- AgPS<sub>2</sub> (R-3): PBE (remark: doubtful: it includes the strain energy of another functional's geometry) energy of formation -0.1 eV/atom
- GaNbCGe (R3m): PET-MAD-S 1.6 (machine-learned potential) (remark: doubtful: it relaxed to a cell whose proportions differ from the given one's by over 8%) energy of formation 0.2 eV/atom
- Zr<sub>2</sub>WSiO<sub>8</sub> (R3m): PBEsol energy of formation -2.6 eV/atom
- zinc-blende GaN (F-43m): PBEsol+D3(BJ) (remark: doubtful: it includes the strain energy of another functional's geometry) energy of formation -0.6 eV/atom; vs expt.: GaN (P63mc): formation enthalpy = -160 kJ/mol
- In<sub>3</sub>AlGa<sub>2</sub>N<sub>6</sub> (indium aluminum gallium nitride) (P31m): PET-OMAD-S (machine-learned potential) energy of formation -0.4 eV/atom
- HfSSe (P3m1): optB88-vdW energy of formation -1.7 eV/atom
- ReSSe (R3m): PBE (remark: doubtful: it includes the strain energy of another functional's geometry) energy of formation -0.2 eV/atom
- ZrVSi<sub>2</sub> (zirconium vanadium silicide) (Pmc2<sub>1</sub>): PBEsol (remark: doubtful: it includes the strain energy of another functional's geometry) energy of formation -0.6 eV/atom
- intermetallic Mn<sub>4</sub>Cd<sub>9</sub>In (Cmcm): PBE energy of formation 0.2 eV/atom
- Ba<sub>2</sub>Ni<sub>5</sub>Ge<sub>4</sub> (barium nickel germanide) (C2/m): PBE energy of formation -0.5 eV/atom
- hexagonal GeSb<sub>4</sub>Te<sub>7</sub> (P-3m1): LDA (remark: doubtful: it includes the strain energy of another functional's geometry) energy of formation -0.1 eV/atom; vs expt.: formation enthalpy = -135.32 kJ/mol, or -0.11687 eV/atom (layered tetradymite-like, 298 K, silver-saturated, extrapolated from 455-505 K, EMF of galvanic cells)
- Na<sub>6</sub>LiAuS<sub>4</sub> (sodium lithium gold sulfide) (C2/m): PET-MAD-S 1.6 (machine-learned potential) energy of formation -1.2 eV/atom
- TlAg<sub>2</sub>I<sub>3</sub> (thallium silver iodide) (Cmcm): r2SCAN+rVV10 (remark: doubtful: it includes the strain energy of another functional's geometry) energy of formation -0.6 eV/atom
- In<sub>2</sub>BAsSb<sub>2</sub> (P3m1): r2SCAN+D3(BJ) energy of formation 0.1 eV/atom
- BaPd<sub>2</sub>CSe (P4mm): SCAN (remark: doubtful: it includes the strain energy of another functional's geometry) energy of formation -0.2 eV/atom
- Ru<sub>3</sub>PtIrSi<sub>5</sub> (ruthenium platinum iridium silicide) (P4mm): MACE-MPA-0 (machine-learned potential) energy of formation -0.5 eV/atom